Computed values

LDA gives CsK3Zn2Se4 (Cm) an effective mass of electrons of 0.23 m_e.

AM05 gives NaAgO2 (C2/c) (remark: doubtful) an effective mass of electrons of 1.42 m_e.

GGA-PBEsol predicts that InS6Sc3 (R3, rhombohedral) has an effective mass of electrons of 0.72 m_e.

GGA-PBEsol gives O6P2Sr (P-31m, trigonal) an effective mass of electrons of 0.51 m_e.

r²SCAN predicts that AlO3Si (P-31m, trigonal) (remark: doubtful) has an effective mass of electrons of 2.42 m_e.

GGA-PBEsol gives BeCdS4Zn2 (Amm2, orthorhombic) an effective mass of electrons of 0.20 m_e.

r²SCAN gives H3Li2Rb (Immm, orthorhombic) (remark: doubtful) an effective mass of electrons of 0.50 m_e.

r²SCAN gives LiPbRhZr (F-43m, cubic) an effective mass of electrons of 2.41 m_e.

LDA predicts that Al2SSi2Te (P2/m, monoclinic) has an effective mass of electrons of 0.35 m_e.

SCAN gives AgAl2AuO4 (P-6m2, hexagonal) an effective mass of electrons of 0.57 m_e.

r²SCAN predicts that AsBa3Br3 (Pm-3m, cubic) has an effective mass of electrons of 0.42 m_e.

r2SCAN-L predicts that As2Be3H3SbSr3 (R3, rhombohedral) has an effective mass of electrons of 0.54 m_e.

r²SCAN gives Ga3AlBP5 (Imm2) an effective mass of electrons of 0.39 m_e.

mBEEF gives Pb3ZrTi2O9 (P4mm) an effective mass of electrons of 1.09 m_e.

GGA-PBEsol gives AuClCs2 (Fm-3m, cubic) an effective mass of electrons of 0.40 m_e.

GGA-PBEsol gives Cs2KRbSSe (I212121, orthorhombic) an effective mass of electrons of 0.33 m_e.

GGA-PBEsol predicts that Cs2S4SrZn2 (C2/m, monoclinic) has an effective mass of electrons of 0.28 m_e.

mBEEF predicts that C4Si3Zr (P-4m2, tetragonal) (remark: doubtful) has an effective mass of electrons of 0.52 m_e.

HISS gives ZnGaAlSO3 (P1) an effective mass of electrons of 0.33 m_e.

GLLB-SC predicts that Cd2PbSe4Zn (Pm, monoclinic) has an effective mass of electrons of 0.26 m_e.

GGA-PBEsol predicts that GdOSi (C2/m, monoclinic) (remark: doubtful) has an effective mass of electrons of 0.49 m_e.

HSE12+SOC gives Ge2SSbScSe4 (Cm, monoclinic) an effective mass of electrons of 0.23 m_e.

LDA gives Li2O4PbRb2 (C2/m, monoclinic) an effective mass of electrons of 0.40 m_e.

r2SCAN+rVV10 gives PbSi4O9 (C2) (remark: doubtful) an effective mass of electrons of 1.32 m_e.

GGA-PBEsol gives BeGeNa2S2Se2 (C2, monoclinic) (remark: doubtful) an effective mass of electrons of 1.94 m_e.

GGA-PBEsol predicts that Ca2Se3Sr (P-3m1, trigonal) has an effective mass of electrons of 0.37 m_e.

r2SCAN-L predicts that Al3B3P4As2 (P3m1) has an effective mass of electrons of 0.45 m_e.

GGA-PBEsol gives Ag2SiTe3 (Cmc21, orthorhombic) an effective mass of electrons of 0.07 m_e.

HLE17 predicts that Na2Au2Se3S (Amm2) has an effective mass of electrons of 0.89 m_e.

r²SCAN gives C2RbS6Sc (R-3, rhombohedral) (remark: doubtful) an effective mass of electrons of 0.77 m_e.

OFR2 predicts that CGaNZr (R3m, rhombohedral) has an effective mass of electrons of 0.45 m_e.

GGA-PBEsol gives AgAlS3SnTe (P1, triclinic) an effective mass of electrons of 0.21 m_e.